When Ni₂SeS in P6̄m2 (under uniaxial strain of +3% in the [11̄00] direction) is calculated with PBE, the lattice parameter along the a axis is 3.634 angstrom, the c-axis lattice parameter is 5.213 angstrom, the ρ_calc is 6.521 g/cm3, the mean nearest-neighbor separation is 2.406 angstrom, the shortest center-to-vertex distance in the S coordination polyhedron is 2.387 angstrom and the maximum first-shell bond length around sulfur is 2.495 angstrom.

We ran AM05 on Na₂ReSe₄ in P6̄2m and found that its mean density of states in a window of roughly ±0.4 eV centred on EF is 0.619 states/eV per atom.

When Ta₆HfC₇ in Immm is calculated with PBEsol, the formation energy from the elements is -0.74 eV/atom.

When cubic RbPbI₃ in Pm3̄m is calculated with PBE, the bulk modulus K is 15 GPa.

We ran PBE on LiMnAsO4 in I-4 (+1.6% uniaxial strain along [001], other dimensions held) and found that its me* is 0.46 m₀.

We ran GFN1-xTB (tight binding) on ZrSi₅N₈ in R3̄m and found that its Debye characteristic temperature from elastic data is 915.5 K.

We ran PBE on ZnCr₂Se₄ in Fd3̄m (-2.4% axial strain along [111] at fixed cross-section) and found that its calculated band-gap energy is 0.00 eV. Measurements on unstrained ZnCr2Se4 (spinel, Fd-3m) find an optical gap of 1.28 eV (absorption edge).

We ran vdW-DF-C09 on BaSnNb2O6 in P4/mmm and found that its cell volume per atom is 13.4 Å³ per atom.